First-principles data

crystal, space group, case, functional, result, lab value
33R-SiC, R3m, -1% biaxial strain in the (11-20) plane, PBEsol, min. optical phonon freq. at Γ (imag. as negative) 81.68 1/cm; direction-averaged optical dielectric constant 7.145; isotropically averaged refractive index n(λ → ∞) 2.673, "unstrained SiC (phase not stated): electronic permittivity = 6.7 (table mostly at 300 K), refractive index = 2.57 (at 2000 nm, 298 K)"
MgLu2N, "P6_3/mmc, #194", -, PBEsol, phonon contribution to the basal-plane electrical resistivity at room temperature 26.51 micro-ohm cm; c-axis resistivity due to electron-phonon scattering at room temperature 100.8 micro-ohm cm; total EPC strength λ 0.479; electron mean free path at room temperature 3.940 nm, -